First-principles data

[harmonic transition-state theory on RPBE//rev-vdW-DF2] NH3* → NH2* + H* on Ru(0001) already carrying 11.8 × 10¹⁴ O adatoms/cm², surface cell area 1.02 nm²: log10 of the forward rate coefficient in s⁻¹ at 200 °C = -5.8, log10 of the forward rate coefficient in s⁻¹ at 300 °C = -2.4, log10 of the forward rate coefficient in s⁻¹ at 400 °C = 0.0, lg(k_rev/s⁻¹) at 300 °C, site-normalised, unit coverages = 10.5
[harmonic transition-state theory on optB88-vdW//rev-vdW-DF2] decomposition of surface-bound SiCl2(CH3)2 to surface-bound SiCl(CH3)2 and chlorine adatom on W(110) (remark: the same calculation in rev-vdW-DF2 missed its lab check on barriers): log10 of the forward rate coefficient in s⁻¹ at 200 °C = 7.3, log10 of the forward rate coefficient in s⁻¹ at 300 °C = 8.1, log10 of the forward rate coefficient in s⁻¹ at 400 °C = 8.8, lg(k_rev/s⁻¹) at 300 °C, site-normalised, unit coverages = -6.4, common logarithm of the reaction probability per molecule striking the surface from the gas at 300 °C = -2.1
[harmonic transition-state theory on rev-vdW-DF2] formation of 2 CH* from C2H2* on the Ru/Si termination of CsCl-type RuSi(110) (remark: this method missed its lab check on barriers): log10 of the forward rate coefficient in s⁻¹ at 200 °C = 1.2, log10 of the forward rate coefficient in s⁻¹ at 300 °C = 3.3, log10 of the forward rate coefficient in s⁻¹ at 400 °C = 4.8, lg(k_rev/s⁻¹) at 300 °C, site-normalised, unit coverages = 6.5, common logarithm of the reaction probability per molecule striking the surface from the gas at 300 °C = 0.0
[harmonic transition-state theory on rev-vdW-DF2] the reaction Al(CH3)I* → AlI* + CH3* on Mo(110) (remark: this method missed its lab check on barriers; an adsorbate has partly split; a pose with a barely broken bond is lower; no saddle, as the path falls straight to the products): log10 of the forward rate coefficient in s⁻¹ at 200 °C = 0.2, log10 of the forward rate coefficient in s⁻¹ at 300 °C = 2.2, log10 of the forward rate coefficient in s⁻¹ at 400 °C = 3.6
[harmonic transition-state theory on RPBE//rev-vdW-DF2] the reaction Rh(cyclo[CH2CH2CHCHCH2CHCHCH])(acac)* → Rh(acac)* + cyclo[CH2CH2CHCHCH2CHCHCH]* on Rh(111), acac: acetylacetonate (remark: the path may rise further; only an estimate, as no saddle converged): log10 of the forward rate coefficient in s⁻¹ at 200 °C = -0.1, log10 of the forward rate coefficient in s⁻¹ at 300 °C = 2.5, log10 of the forward rate coefficient in s⁻¹ at 400 °C = 4.4, lg(k_rev/s⁻¹) at 300 °C, site-normalised, unit coverages = 1.6
[harmonic transition-state theory on RPBE//rev-vdW-DF2] the reaction cyclo[C(CH)CHCHCHCH]* → cyclo[CCHCHCHCH]* + CH* on Ni-terminated δ-Ni2Si(100) (axes b < a < c): log10 of the forward rate coefficient in s⁻¹ at 200 °C = -8.5, log10 of the forward rate coefficient in s⁻¹ at 300 °C = -4.7, log10 of the forward rate coefficient in s⁻¹ at 400 °C = -2.1, lg(k_rev/s⁻¹) at 300 °C, site-normalised, unit coverages = 3.8
[harmonic transition-state theory on optB88-vdW//rev-vdW-DF2] surface reaction Ir(CO)3(ads) + AlH3Cl(ads) → IrH(CO)3(ads) + AlH2Cl(ads) on Ir(111) (remark: the same calculation in rev-vdW-DF2 missed its lab check on barriers; a bond is so stretched that an adsorbate may be little more than its pieces; an earlier saddle may be higher): log10 k_fwd (s⁻¹ per site, unit coverages) at 200 °C = 9.6, log10 k_fwd (s⁻¹ per site, unit coverages) at 300 °C = 10.2, log10 k_fwd (s⁻¹ per site, unit coverages) at 400 °C = 10.6, lg(k_rev/s⁻¹) at 300 °C, site-normalised, unit coverages = 11.9
[harmonic transition-state theory on RPBE//rev-vdW-DF2] the reaction AlH3Br* → AlH2Br* + H* on Al-terminated γ-TiAl(110) (remark: a bond is so stretched that an adsorbate may be little more than its pieces): log10 of the forward rate coefficient in s⁻¹ at 200 °C = 11.5, log10 of the forward rate coefficient in s⁻¹ at 300 °C = 11.8, log10 of the forward rate coefficient in s⁻¹ at 400 °C = 12.0, lg(k_rev/s⁻¹) at 300 °C, site-normalised, unit coverages = 10.0